Simulation summary

OH-terminated α-cristobalite SiO2(101) bearing 4.9 single Si–OH groups per square nanometer, N atom (in C3H10N, which has no bond to the surface; bonded to 2 H and 2 C; donating 2 H bonds to O) of reacted HNEtMe (turned into C3H10N (with H from the slab, with no bond to the surface)), surface concentration Γ = 0.61 nm⁻²; r2SCAN ΔSCF on r2SCAN+rVV10 geometries (remark: its lab check passed, but had no case like this; other products may be lower); core-level N 1s binding energy (from the vacuum level of the adsorbate-free surface, calibrated to one measured line) 406.84 eV
clean AlN(10-10), surface N atom (bonded to 3 Al, and to C of the adsorbate; level with the adsorbate-free surface's top heavy atom) beside intact adsorbed acetic acid, surface concentration Γ = 1.08 nm⁻²; r2SCAN ΔSCF on r2SCAN+rVV10 geometries (remark: its lab check passed, but had no case like this; at best metastable, as a reacted form is lower); core-level N 1s binding energy (from the vacuum level of the adsorbate-free surface, calibrated to one measured line) 401.54 eV; core-level N 1s binding-energy shift (relative to the substrate's own line) 0.43 eV; initial-state part of the N 1s shift (relative to the substrate's own line) 0.06 eV; final-state (screening) part of the N 1s shift (relative to the substrate's own line) 0.37 eV
Si(100)-(2×1), with one OH and one H on each dimer, and every OH on the same side of the row, N atom (in C12H33HfN4; bonded to H, 2 C and Hf) of reacted Hf(NEtMe)4 (turned into C12H33HfN4 (with H from the slab, on O)), coverage 0.42 per nm²; r2SCAN ΔSCF on r2SCAN+rVV10 geometries (remark: its lab check passed, but had no case like this; other products may be lower); core-level N 1s binding energy (from the vacuum level of the adsorbate-free surface, calibrated to one measured line) 404.40 eV
amorphous InGaZnO4 with 6.9 OH per nm², N atom (in C6H18N3Ti; bonded to 2 C and Ti; one of 2 alike) of the adsorbed product of the step O-H* + Ti(NMe2)4 → O-Ti(NMe2)3* + HNMe2, coverage 0.86 per nm²; HSE06 ΔSCF on r2SCAN+rVV10 geometries (remark: its lab check passed, but had no case like this; one small patch, and a learned potential made the glass; the surface is metastable, as it has a lower form; the product may have lower forms); core-level N 1s binding energy (from the vacuum level of the adsorbate-free surface, calibrated to one measured line) 402.18 eV
NH2/NH-terminated a-Si3N4 (4.3 NH2 nm⁻², 4.3 NH nm⁻²), surface N atom (bonded to 3 Si, and to C of the adsorbate; 1.4 Å below the adsorbate-free surface's top heavy atom) beside intact adsorbed butanal, surface concentration Γ = 0.86 nm⁻²; PBEsol ΔSCF on r2SCAN+rVV10 geometries (remark: its lab check passed, but had no case like this; one small patch, and a learned potential made the glass; the surface is metastable, as it has a lower form; at best metastable, as a reacted form is lower); core-level N 1s binding energy (from the vacuum level of the adsorbate-free surface, calibrated to one measured line) 402.77 eV; core-level N 1s binding-energy shift (relative to the substrate's own line) 1.61 eV
amorphous Al2O3 on amorphous InGaZn4O7, added N atom (bonded to 2 Al at 1.84 to 1.94 Å, 1 Ga at 1.97 Å and 1 Zn at 2.00 Å; 1.2 Å into the amorphous Al2O3 from the interface) at an O vacancy with 2 N in place of 2 O beside it (charge +3; spin moment 1 μB; 1.3 Å into the amorphous Al2O3 from the interface) in a stack; HSE06 ΔSCF (remark: atoms' shifts narrowly missed their lab check; one small model of the interface; the mean of any spin-split line; includes a wider rearrangement of the stack; atoms move off their sites); core-level N 1s binding energy (from the valence band maximum of amorphous InGaZn4O7, calibrated to one measured line) 395.05 eV
clean TiN(100), surface N atom (bonded to 5 Ti, and to Hf of the adsorbate; 0.3 Å above the adsorbate-free surface's top heavy atom) beside intact adsorbed HfCp(NMe2)3, surface concentration Γ = 0.86 nm⁻²; r2SCAN ΔSCF on r2SCAN+rVV10 geometries (remark: its lab check passed, but had no case like this); core-level N 1s binding energy (from the Fermi level, calibrated to one measured line) 397.34 eV; core-level N 1s binding-energy shift (relative to the substrate's own line) 0.12 eV; initial-state part of the N 1s shift (relative to the substrate's own line) 0.19 eV; final-state (screening) part of the N 1s shift (relative to the substrate's own line) -0.07 eV
a-Al2O3 between two TiN(001) contacts (5.2 extra O/nm²), N atom (bonded to 6 Ti at 1.97 to 2.55 Å; 2.2 Å from the defect's centre; 1.9 Å into the electrode from the electrode's outer plane) at interstitial O (3.2 Å into the electrode from the electrode's outer plane) in a stack; LAK ΔSCF on r2SCAN geometries (remark: atoms' shifts narrowly missed their lab check; one small model of the interface; the stack has a lower, rebuilt form); core-level N 1s binding energy (from the Fermi level, calibrated to one measured line) 396.25 eV; core-level N 1s binding-energy shift (relative to the mean line inside the electrode without the defect) -0.99 eV
gaseous 1-dimethylamino-2-propanol (Hdmap), N atom (bonded to 3 C), molecule in isolation; RPBE ΔSCF on r2SCAN+rVV10 geometries; core-level N 1s binding energy (from the vacuum level, calibrated to one measured line) 404.91 eV; core-level N 1s binding-energy shift (relative to N bonded to 3 H in gaseous NH3) -0.61 eV
uncovered, distorted (100) face of TaN in its cubic phase, N atom (bonded to 2 C and Si, and to Ta of the surface; one of 2 alike) of intact adsorbed SiMe2(NMe2)2, surface concentration Γ = 0.65 nm⁻²; PBEsol ΔSCF on r2SCAN+rVV10 geometries (remark: its lab check passed, but had no case like this; the thin slab distorts; the surface is metastable, as it has a lower form; partly dissociated, with a bond stretched by over 18%; the slab is probably too thin, so it may be 0.4 eV off; the hole is probably overscreened in this small cell); core-level N 1s binding energy (from the Fermi level, calibrated to one measured line) 399.40 eV; core-level N 1s binding-energy shift (relative to the substrate's own line) 0.76 eV
gaseous tetrakis(diethylamido)zirconium (Zr(NEt2)4), N atom (bonded to 2 C and Zr; one of 4 alike), molecule in isolation; RPBE ΔSCF on r2SCAN+rVV10 geometries (remark: its lab check passed, but lacked some of these elements); core-level N 1s binding energy (from the vacuum level, calibrated to one measured line) 402.42 eV; core-level N 1s binding-energy shift (relative to N bonded to 3 H in gaseous NH3) -3.10 eV
O(2×1)/Mo(110) with threefold-hollow adsorption at θ_O = 0.5, N atom (in C8H24N4Ta; bonded to 2 C and Ta, and to Mo of the surface) of reacted Ta(NMe2)5 (split into C8H24N4Ta (on Mo and O) and C2H6N (on Mo)), surface concentration Γ = 0.89 nm⁻²; r2SCAN ΔSCF on r2SCAN+rVV10 geometries (remark: its lab check passed, but had no case like this; other products may be lower); core-level N 1s binding energy (from the Fermi level, calibrated to one measured line) 398.66 eV
metal-insulator-metal stack (monoclinic HfO2(001), Ti3AlC(001) electrodes), added N atom (bonded to 2 Al at 2.00 Å, 3 Ti at 2.14 to 2.27 Å and 1 Hf at 2.75 Å; 0.4 Å outside the electrode's outer plane) at interstitial N (0.4 Å outside the electrode's outer plane) in a stack; LAK ΔSCF on r2SCAN geometries (remark: atoms' shifts narrowly missed their lab check; one small model of the interface; the stack's own moments are left out; the oxide's binding energies are probably too high); core-level N 1s binding energy (from the Fermi level, calibrated to one measured line) 397.06 eV
a-HfO2 with OH coverage of 6.7 nm⁻², N atom (bonded to N and C, and to Hf of the surface) of intact adsorbed benzotriazole, surface concentration Γ = 0.84 nm⁻²; HSE06 ΔSCF on r2SCAN+rVV10 geometries (remark: its lab check passed, but had no case like this; one small patch, and a learned potential made the glass); core-level N 1s binding energy (from the vacuum level of the adsorbate-free surface, calibrated to one measured line) 404.77 eV
monoclinic ZrO2(010) between TiN(001) electrodes with 5.5 more O per nm², N atom (bonded to 5 Ti at 2.03 to 2.27 Å; 3.1 Å from the defect's centre; in the electrode's outer plane) at interstitial O (1.8 Å into the monoclinic ZrO2(010) from the electrode's outer plane) in a stack; r2SCAN ΔSCF (remark: atoms' shifts narrowly missed their lab check; one small model of the interface; includes a wider rearrangement of the stack); core-level N 1s binding energy (from the Fermi level, calibrated to one measured line) 396.24 eV; core-level N 1s binding-energy shift (relative to the mean line inside the electrode without the defect) -0.94 eV
bare CoSi2(111), ending in a Si-Co-Si trilayer, N atom (bonded to 2 C and Ta; N-C 1.45 to 1.46 Å, N-Ta 1.98 Å) of intact adsorbed Ta(NMe2)5, coverage 0.91 per nm²; RPBE ΔSCF on r2SCAN+rVV10 geometries (remark: its lab check passed, but had no case like this; at best metastable, as a reacted form is lower; the hole is probably overscreened in this small cell; a charge-transfer final state, so the main line may lie higher); core-level N 1s binding energy (from the Fermi level, calibrated to one measured line) 399.22 eV
h-BN on monolayer WSe2, mean line of the regular N atoms inside the h-BN in a stack; r2SCAN ΔSCF on HSE06+D3(BJ) geometries (remark: one small model of the interface); core-level N 1s binding energy (from the valence band maximum of monolayer WSe2, calibrated to one measured line) 397.41 eV
amorphous HfO2 between TiN(001) electrodes with 5.2 more O per nm², N atom (bonded to 1 Si at 1.74 Å and 3 Ti at 2.03 to 2.11 Å; bonded to the added Si; in the electrode's outer plane) at Si on Ti's site (0.9 Å outside the electrode's outer plane) in a stack; r2SCAN ΔSCF (remark: atoms' shifts narrowly missed their lab check; one small model of the interface; the stack has a lower, rebuilt form; includes a wider rearrangement of the stack; atoms move off their sites); core-level N 1s binding energy (from the Fermi level, calibrated to one measured line) 396.17 eV; core-level N 1s binding-energy shift (relative to the mean line inside the electrode without the defect) -1.12 eV
Ru(0001), with a quarter layer of O in hcp hollows (2×2), N atom (bonded to 2 C and Mo; N-C 1.46 Å, N-Mo 1.96 Å) of intact adsorbed Mo(NMe2)4, coverage 0.99 per nm²; r2SCAN ΔSCF on r2SCAN+rVV10 geometries (remark: its lab check passed, but had no case like this; partly dissociated, with a bond stretched by over 18%); core-level N 1s binding energy (from the Fermi level, calibrated to one measured line) 398.14 eV
bare Ir(111), N atom (in C2H6N; bonded to 2 C, and to Ir of the surface) of reacted Sn(NMe2)4 (split into C6H18N3Sn (on Ir) and C2H6N (on Ir)), coverage 0.98 per nm²; PBEsol ΔSCF on r2SCAN+rVV10 geometries (remark: its lab check passed, but had no case like this; other products may be lower); core-level N 1s binding energy (from the Fermi level, calibrated to one measured line) 397.71 eV
clean GaN(10-10), surface N atom (bonded to H and 3 Ga; level with the adsorbate-free surface's top heavy atom) beside reacted H2S (split into SH (on Ga) and H (on N)), surface concentration Γ = 1.01 nm⁻²; r2SCAN ΔSCF on r2SCAN+rVV10 geometries (remark: its lab check passed, but had no case like this; other products may be lower); core-level N 1s binding energy (from the vacuum level of the adsorbate-free surface, calibrated to one measured line) 402.73 eV; core-level N 1s binding-energy shift (relative to the substrate's own line) 0.94 eV; initial-state part of the N 1s shift (relative to the substrate's own line) 0.23 eV; final-state (screening) part of the N 1s shift (relative to the substrate's own line) 0.71 eV
nitrided SiO2 on Si0.75Ge0.25(110) strained to Si, N atom (bonded to 1 H at 1.01 Å and 2 Si at 1.69 to 1.71 Å; 0.3 Å into the amorphous SiO2 from the interface) in a stack; r2SCAN ΔSCF on HSE06 geometries (remark: atoms' shifts narrowly missed their lab check; one small model of the interface); core-level N 1s binding energy (from the valence band maximum of Si0.75Ge0.25, calibrated to one measured line) 397.32 eV
monoclinic HfO2(010) between W(110) electrodes with 5.6 more O per nm², added N atom (bonded to 2 W at 2.03 to 2.14 Å and 2 Hf at 2.13 to 2.15 Å; 1.7 Å into the monoclinic HfO2(010) from the electrode's outer plane) at N on O's site (1.7 Å into the monoclinic HfO2(010) from the electrode's outer plane) in a stack; PBEsol ΔSCF on r2SCAN geometries (remark: atoms' shifts narrowly missed their lab check; one small model of the interface; the oxide's binding energies are probably too high); core-level N 1s binding energy (from the Fermi level, calibrated to one measured line) 396.83 eV
orthorhombic Hf0.5Zr0.5O2 thin film between (111)-oriented TiN electrodes, mean line of the regular N atoms inside the electrode in a stack; r2SCAN ΔSCF (remark: one small model of the interface); core-level N 1s binding energy (from the Fermi level, calibrated to one measured line) 397.06 eV
Co(0001) (clean surface), N atom (in H5NSi3; bonded to 3 Si, and to Co of the surface) of reacted trisilylamine (split into H8NSi3 (on Co) and H (on Co)), surface concentration Γ = 1.19 nm⁻²; RPBE ΔSCF on r2SCAN+rVV10 geometries (remark: its lab check passed, but had no case like this; other products may be lower); core-level N 1s binding energy (from the Fermi level, calibrated to one measured line) 397.24 eV
gaseous ethyldimethylamine (NEtMe2), N atom (bonded to 3 C), molecule in isolation; PBEsol ΔSCF on r2SCAN+rVV10 geometries; core-level N 1s binding energy (from the vacuum level, calibrated to one measured line) 404.72 eV; core-level N 1s binding-energy shift (relative to N bonded to 3 H in gaseous NH3) -0.80 eV
clean NiAl(110), N atom (bonded to 2 C and Si) of intact adsorbed SiH(NMe2)3, surface concentration Γ = 1.08 nm⁻²; RPBE ΔSCF on r2SCAN+rVV10 geometries (remark: its lab check passed, but had no case like this; at best metastable, as a reacted form is lower; the hole is probably overscreened in this small cell; a charge-transfer final state, so the main line may lie higher); core-level N 1s binding energy (from the Fermi level, calibrated to one measured line) 400.05 eV
Si3N4/Al0.25Ga0.75N (polar faces), mean line of the regular N atoms inside the Al0.25Ga0.75N in a stack; PBEsol ΔSCF on HSE06 geometries (remark: one small model of the interface); core-level N 1s binding energy (from the valence band maximum of Al0.25Ga0.75N, calibrated to one measured line) 395.91 eV
bare NiSi(010), in the setting Pnma, whose b is the shortest axis, N atom (bonded to 2 C and Si; one of 2 alike) of intact adsorbed SiH(NMe2)3, coverage 0.89 per nm²; r2SCAN ΔSCF on r2SCAN+rVV10 geometries (remark: its lab check passed, but had no case like this; the thin slab distorts; the surface is metastable, as it has a lower form; at best metastable, as a reacted form is lower; the hole is probably overscreened in this small cell); core-level N 1s binding energy (from the Fermi level, calibrated to one measured line) 398.84 eV
bare alpha-Al2O3 (0001), N atom (in C6H18N3Zr; bonded to 2 C and Zr, and to Al of the surface; one of 2 alike) of reacted ZrCp(NMe2)3 (split into C6H18N3Zr (on Al and O) and C5H5 (on Al)), surface concentration Γ = 0.73 nm⁻²; HSE06 ΔSCF on r2SCAN+rVV10 geometries (remark: its lab check passed, but had no case like this; other products may be lower); core-level N 1s binding energy (from the vacuum level of the adsorbate-free surface, calibrated to one measured line) 403.83 eV